Simulation summary

HSE06 gives a neutral selenium antisite on the lead site (SePb) (site 4 of 4) in ordered PbS$_{0.625}$Se$_{0.375}$ (P-1) (32-atom cell, from the pure elements) (remark: doubtful: it includes the strain energy of another functional's geometry) a defect formation energy of 2.4 eV. r2SCAN predicts that a neutral fluorine-site vacancy (VF) (6-fold site) in Cs$_2$KZrOF$_5$ (I4mm) (30-atom cell, from the pure elements) has a defect formation energy of 6.7 eV. PBEsol predicts that a (100)-oriented surface of TaIr$_2$Ga intermetallic (I4/mmm) (6.0 Å film) has a surface energy of 2.9 J/m². HSE06 gives the (010) surface of PtGeSb (P21/c) (6.4 Å film) (remark: doubtful: it includes the strain energy of another functional's geometry) a surface energy of 1.0 J/m².